Computed values

| Formula | Case | Method | Remark | Result |
|---|---|---|---|---|
| bare TiN(100) | inhibitor layer of CF3C2H4SH (bound by CF3C2H4SH → C3H4SF3* + ½ H2), 1.78 nm² cell | rev-vdW-DF2//r²SCAN+rVV10 | r2SCAN+rVV10 missed its lab check on layers' densities and losses; its electronic state is in doubt; the full layer is bonded otherwise than a lone molecule | coverage at saturation, defined by site exhaustion or by further molecules gaining over 0.7 eV less than the first 5.6 molecules per nm² |
| amorphous HfO₂ surface with an OH density of 6.7 nm⁻² | reaction O-H* + HfCp(NMe2)3 → O-Hf(C5H5)(NMe2)2* + HNMe2 (HfCp(NMe2)3 = (cyclopentadienyl)tris(dimethylamido)hafnium) at a full inhibitor layer of 1,2,4-triazole (bound by triazole + OH* → C2H2N3* + H2O; 4.2 per nm²), 1.19 nm² periodic slab model | r²SCAN+rVV10 | not checked against measurements; a surface atom is drawn up, over an unknown barrier; from a constrained structure, not a true saddle; one patch of a glass that a learned potential made | ETS relative to the separated reactants 1.61 eV; Ea from the adsorbed state 2.61 eV; transition-state destabilization by the inhibitor (positive if raised), inhibited minus uninhibited surface at their respective best sites 3.34 eV |
| clean tungsten (110) surface | reaction Mo(NMe2)4 → Mo(NMe2)3* + NMe2* (Mo(NMe2)4 = tetrakis(dimethylamido)molybdenum) at a full inhibitor layer of aniline (bound by aniline → C6H6N* + ½ H2; 2.7 per nm²), less one molecule per cell,, 1.48 nm² periodic slab model | rev-vdW-DF2//r²SCAN+rVV10 | not checked against measurements; a higher saddle may lie on the way | ETS relative to the separated reactants 0.67 eV; transition-state destabilization by the inhibitor (positive if raised), inhibited minus uninhibited surface at their respective best sites 4.90 eV |
| (101) face of α-cristobalite (SiO₂) bearing 4.9 OCH₃ groups per square nanometer | reaction OMe* + MoCl5 → Cl* + MoCl4(OMe), in-plane cell area 1.63 nm², pressure of the gas 10 Pa | transition-state theory on rev-vdW-DF2//r²SCAN+rVV10 | this method missed its lab check on sticking probabilities; an approximate top, which may be no true saddle; with estimated vibrations | Arrhenius parameter Ea for the rate constant from the adsorbed state at 250 °C 1.18 eV; log10(k/s⁻¹) from the adsorbed state at 250 °C 0.1; log10 of the back-reaction rate constant in s⁻¹ at 250 °C 0.2; log10 of the reaction probability per impingement at T = 250 °C -12.7 |
| Si(100)-(2×1), with one NH2 and one H on each dimer, and every NH2 on the same side of the row | reaction N-H* + MoO2Cl2 → N-MoOCl2(OH)*, 1.18 nm² cell | optB88-vdW//r²SCAN+rVV10 | r2SCAN+rVV10 missed its lab check on barriers; a spin crossing wasn't calculated; other bonds change too; the saddle may be that of another motion | Ea from the adsorbed state 0.48 eV; ETS relative to the separated reactants -0.74 eV; largest barrier from a minimum on the path itself 1.38 eV |
| adsorbate-free (111) surface of CoSi₂ whose outermost trilayer is Si-Co-Si | MoCl5 adsorbed on a full inhibitor layer of butanethiol (bound by BuSH → C4H9S* + H*; 3.6 per nm²), less one molecule per cell,, 1.10 nm² periodic slab model | transition-state theory on r²SCAN+rVV10 | not checked against measurements; with estimated vibrations | molecular desorption activation energy from the local Arrhenius slope at 400 °C 2.50 eV; log₁₀ of the Arrhenius prefactor for desorption of the intact molecule, in s⁻¹, at 400 °C 18.9; lg(k_des/s⁻¹), molecular desorption, T = 250 °C -5.2; lg(k_des/s⁻¹), molecular desorption, T = 400 °C 0.2; lg(k_des/s⁻¹), molecular desorption, T = 550 °C 3.5 |
| bare W-terminated (0001) WC | reaction Hf(NMe2)4 → C8H23HfN4* + H* (by C-H scission; Hf(NMe2)4 = tetrakis(dimethylamido)hafnium) at a full inhibitor layer of aniline (bound by aniline → C6H6N* + ½ H2; 3.4 per nm²), in-plane cell area 0.88 nm², pressure of the gas 10 Pa | transition-state theory on r²SCAN+rVV10 | not checked against measurements; crowded by its periodic images; from a constrained structure, not a true saddle; the final products' energy is unknown; the layer has a lower form; with estimated vibrations | log10 of the net turnover frequency in s⁻¹ at 150 °C, neglecting competing reactions -20.2; log10 of the net turnover frequency in s⁻¹ at 250 °C, neglecting competing reactions -17.7; log10 of the net turnover frequency in s⁻¹ at 350 °C, neglecting competing reactions -15.9 |
| bare Co(0001) | MoCl5 adsorbed on a full inhibitor layer of butanal (bound by butanal → C4H7O* + ½ H2; 6.1 per nm²), 1.47 nm² cell | optB88-vdW//r²SCAN+rVV10 | not checked against measurements; the adsorbed precursor is ionized, so this holds only at about one per cell | E_ads of the molecule (negative = bound) -1.07 eV |
| Mo(110), with half a layer of O in threefold hollows (2×1) | HfCl4 adsorbed on a full inhibitor layer of (dimethylamino)trimethylsilane (bound by SiMe3(NMe2) → SiC3H9* + C2H6N*; 1.1 per nm²), less one molecule per cell,, 1.82 nm² cell | transition-state theory on rev-vdW-DF2//r²SCAN+rVV10 | not checked against measurements; with estimated vibrations | molecular desorption activation energy from the local Arrhenius slope at 250 °C 2.06 eV; lg(k_des/s⁻¹), molecular desorption, T = 150 °C -7.2; lg(k_des/s⁻¹), molecular desorption, T = 250 °C -2.5; lg(k_des/s⁻¹), molecular desorption, T = 350 °C 0.7 |
| bare TiC(100) surface | reaction [C4H9S]* + Ru(tmm)(CO)3 → [C4H9S]Ru(tmm)(CO)2* + CO (Ru(tmm)(CO)3 = tricarbonyl(trimethylenemethane)ruthenium) at a full inhibitor layer of butanethiol (bound by BuSH → C4H9S* + H*; 2.5 per nm²), less one molecule per cell,, in-plane cell area 1.21 nm², pressure of the gas 10 Pa | transition-state theory on rev-vdW-DF2//r²SCAN+rVV10 | not checked against measurements; with estimated vibrations | log10 of the net turnover frequency in s⁻¹ at 150 °C, neglecting competing reactions -9.4; log10 of the net turnover frequency in s⁻¹ at 250 °C, neglecting competing reactions -7.5; log10 of the net turnover frequency in s⁻¹ at 350 °C, neglecting competing reactions -6.6 |
| clean iridium (111) surface | reaction MoO2Cl2 → MoO2Cl* + Cl* at a full inhibitor layer of (dimethylamino)trimethylsilane (bound by SiMe3(NMe2) → SiC5H14N* + ½ H2; 1.9 per nm²), 1.59 nm² periodic slab model | optB88-vdW//r²SCAN+rVV10 | not checked against measurements; the inhibitors move aside, over an unknown barrier | energy of the adsorbed products relative to the separated reactants -1.18 eV |
| disordered RuO₂ on Ru(0001) with an OH density of 3.8 nm⁻² (ruthenium native-oxide model) | reaction RuCp2 → C10H9Ru* + H* (by C-H scission; RuCp2 = bis(cyclopentadienyl)ruthenium), 1.57 nm² periodic slab model | optB88-vdW//r²SCAN+rVV10 | not checked against measurements; its electronic state is in doubt; one patch of a glass that a learned potential made | E(adsorbed products) − E(separated reactants), with the surface annealed -0.44 eV |
| bare cubic TaN(100), distorted versus amorphous SiO2 with 4.1 OH per nm² | initial uptake of tetraisopropoxohafnium with no inhibitor, precursor gas at 10 Pa | transition-state theory on r²SCAN+rVV10 (no better than guessing on published processes) | this method missed its lab check on sticking probabilities; first steps on ideal surfaces, not a film's selectivity; one patch of a glass that a learned potential made; the slab has a lower form; this approach missed its lab check on selectivity; uptake on TaN(100) may be too high | log10 of the uptake rate on TaN(100) over that on SiO₂ at 150 °C 0.0; log10 of the uptake rate on TaN(100) over that on SiO₂ at 250 °C 0.0; log10 of the uptake rate on TaN(100) over that on SiO₂ at 350 °C 0.0 |
| clean ruthenium (0001) surface | reaction MoO2(acac)2 → MoO2(acac)* + acac* (MoO2(acac)2 = bis(acetylacetonato)dioxomolybdenum), 1.57 nm² periodic slab model | r²SCAN+rVV10 | an unconfirmed saddle | Bader charge of the reacting Ru atom at the transition state 0.22 e; Bader charge of the reacting Mo atom at the transition state 2.24 e |
| bare NiSi(010), in the setting Pnma, whose b is the shortest axis | reaction Hf(NMe2)4 → C8H23HfN4* + H* (by C-H scission; Hf(NMe2)4 = tetrakis(dimethylamido)hafnium) at a full inhibitor layer of butanethiol (bound by BuSH → C4H9S* + H*; 4.4 per nm²), 1.13 nm² cell, gas at 10 Pa | transition-state theory on r²SCAN+rVV10 | not checked against measurements; a product has no bond to the surface, and might desorb; the slab has a lower form; with estimated vibrations | log10 of the back-reaction rate constant in s⁻¹ at 250 °C 4.2 |
| amorphous WO₃ with 4.1 OH per nm² (a model of tungsten's native oxide) on which MoO₂Br₂ has reacted with a surface O-H* to give O-MoO₂Br* and HBr | H2 adsorbed, 1.46 nm² periodic slab model | rev-vdW-DF2//r²SCAN+rVV10 | not checked against measurements; one patch of a glass that a learned potential made | E_ads of the molecule (negative = bound) -0.11 eV |
| Si0.5Ge0.5(100), with OH on each dimer's Si and H on its Ge, on alternate sides of the row | bis(ethylcyclopentadienyl)ruthenium adsorbed on a full inhibitor layer of (dimethylamino)trimethylsilane (bound by SiMe3(NMe2) + H* → SiC3H9* + C2H7N; 3.3 per nm²), less one molecule per cell,, 1.22 nm² cell | transition-state theory on optB88-vdW//r²SCAN+rVV10 | not checked against measurements; one random arrangement of the alloy; with estimated vibrations | molecular desorption activation energy from the local Arrhenius slope at 250 °C 1.12 eV; lg(k_des/s⁻¹), molecular desorption, T = 150 °C 4.9; lg(k_des/s⁻¹), molecular desorption, T = 250 °C 7.5; lg(k_des/s⁻¹), molecular desorption, T = 350 °C 9.2 |
| amorphous Al2O3 with 7.2 OH per nm² | reaction MoF6 → MoF5* + F* at a full inhibitor layer of butylphosphonic acid (bound by BuPO3H2 + OH* → PC4H10O3* + H2O; 5.4 per nm²), less one molecule per cell,, 1.11 nm² cell, gas at 10 Pa | transition-state theory on HSE06-D3(BJ)//r²SCAN+rVV10 | not checked against measurements; a higher saddle may lie on the way; an unconfirmed saddle; one patch of a glass that a learned potential made; the product can fall back, so it assumes a further step that takes 1 s; the reference layer relaxed to a lower form; the slab has a lower form; with estimated vibrations | log10 of the net turnover frequency in s⁻¹ at 250 °C, neglecting competing reactions -5.7 |
| clean TiSi₂(001) with the C54 structure | reaction Ru(acac)3 → C15H20O6Ru* + H* (by C-H scission; Ru(acac)3 = tris(acetylacetonato)ruthenium), 1.57 nm² periodic slab model | r²SCAN+rVV10 | this method missed its lab check on barriers; crowded by its periodic images; other bonds change too; the slab has a lower form | ETS relative to the separated reactants -5.54 eV |
| hydroxylated w-ZnO(0001) with 5.6 bridging OH nm⁻² | reaction Ru(dmbd)(CO)3 → Ru(dmbd)(CO)2* + CO (Ru(dmbd)(CO)3 = tricarbonyl(2,3-dimethylbutadiene)ruthenium), 1.08 nm² periodic slab model | HSE06-D3(BJ)//r²SCAN+rVV10 | r2SCAN+rVV10 missed its lab check on barriers; a lower, reacted state exists; the polar slab has an unscreened field | Ea from the adsorbed state 1.54 eV |
| amorphous MoO3 with 4.1 OH per nm² (a model of molybdenum's native oxide), carrying the product of O-H* + Mo(NMe2)4 → O-Mo(NMe2)3* + HNMe2 | reaction Mo(NMe2)3* + H2 → MoH(NMe2)2* + HNMe2, in-plane cell area 1.46 nm², pressure of the gas 10 Pa | transition-state theory on optB88-vdW//r²SCAN+rVV10 | not checked against measurements; a spin crossing wasn't calculated; a structure isn't fully relaxed; includes a rearrangement of the surface; its electronic state is in doubt; one patch of a glass that a learned potential made; the precursor's own reaction is doubtful | log10 of the net turnover frequency in s⁻¹ at 150 °C, neglecting competing reactions -9.3; log10 of the net turnover frequency in s⁻¹ at 250 °C, neglecting competing reactions -7.2; log10 of the net turnover frequency in s⁻¹ at 350 °C, neglecting competing reactions -5.7; log10 of the net turnover frequency in s⁻¹ at 450 °C, neglecting competing reactions -4.6 |
| bare β-Mo2N(001) | reaction MoCl5 → MoCl4* + Cl*, 1.44 nm² periodic slab model | RPBE//r²SCAN+rVV10 | r2SCAN+rVV10 missed its lab check on barriers; its electronic state is in doubt; r2SCAN+rVV10's magnetism here may be an artefact; the slab has a lower form | Ea from the adsorbed state 0.35 eV; ETS relative to the separated reactants -4.06 eV |
| distorted bare cubic TaN(100) surface | reaction Ru(dmbd)(CO)3 → C9H9O3Ru* + H* (by C-H scission, with the H going to the surface's N; Ru(dmbd)(CO)3 = tricarbonyl(2,3-dimethylbutadiene)ruthenium), in-plane cell area 1.54 nm², pressure of the gas 10 Pa | transition-state theory on r²SCAN+rVV10 | this method missed its lab check on sticking probabilities; a structure isn't fully relaxed; includes a rearrangement of the surface; its electronic state is in doubt; the adsorbed molecule has a nearly broken bond; the ideal slab's distortion is peculiar to this cell; the product can fall back, so it assumes a further step that takes 1 s; with estimated vibrations | log10 of the net turnover frequency in s⁻¹ at 150 °C, neglecting competing reactions -12.2; log10 of the net turnover frequency in s⁻¹ at 250 °C, neglecting competing reactions -9.7; log10 of the net turnover frequency in s⁻¹ at 350 °C, neglecting competing reactions -8.1; log10 of the net turnover frequency in s⁻¹ at 450 °C, neglecting competing reactions -6.9 |
| clean copper (111) surface | reaction C3H4F3S* → C3H4F3* + S* at a full inhibitor layer of CF3C2H4SH (bound by CF3C2H4SH → C3H4SF3* + ½ H2; 6.1 per nm²), 1.48 nm² periodic slab model | RPBE//r²SCAN+rVV10 | r2SCAN+rVV10 missed its lab check on layers' densities and losses; a structure isn't fully relaxed | activation barrier 1.58 eV |